Calculated properties

r2SCAN+rVV10 run on dicalcium germanate (Ca2GeO4) in Pbam finished: density-of-states mass of the electrons = 0.42 mₑ, density-of-states mass of the holes = 2.49 mₑ, electrons' least distance to the next band, among the states near their edge = 1.25 eV, electron mass in the lightest direction = 0.32 mₑ, electron mass in the heaviest direction = 0.55 mₑ, distance from the electrons' edge to the other spin's = 0.00 eV